Computed values

Within DFT (r2SCAN), YMg9 (R-3m) is found to have a mass per unit volume of 2.15 g/cm3, a formation energy ΔEcp relative to the most competing phases of 66 meV/atom, a cohesive energy (E_coh) of 1.93 eV per atom and a density of states at the Fermi energy of 0.51 per eV per atom.

ZnGa₄As₄S (Imm2, #44) was studied in DFT (r2SCAN), where its mass per unit volume equals 5.07 g/cm3, its formation energy ΔEcp relative to the most competing phases equals 33 meV/atom and its cohesive energy (E_coh) equals 3.25 eV per atom.

Be₄SeO₇ (F4̄3m, #216) was studied in DFT (r2SCAN), where its mass per unit volume equals 3.73 g/cm3, its formation energy ΔEcp relative to the most competing phases equals 105 meV/atom and its cohesive energy (E_coh) equals 5.23 eV per atom.

Within DFT (r2SCAN), Y₃SiC (Pm3̄m, #221) is found to have a mass per unit volume of 4.61 g/cm3, a formation energy ΔEcp relative to the most competing phases of 56 meV/atom, a cohesive energy (E_coh) of 5.51 eV per atom and a density of states at the Fermi energy of 0.43 per eV per atom.